{"compound": "bare TiN(100)", "system": "Mo(CO)6 adsorbed on a full inhibitor layer of pivalic acid (bound by tBuCOOH → C5H9O2* + ½ H2; 3.9 per nm²), less one molecule per cell,, 1.78 nm² cell", "method": "optB88-vdW//r²SCAN+rVV10", "remark": "not checked against measurements; its electronic state is in doubt", "molecular adsorption energy (negative if bound) [eV]": -0.55}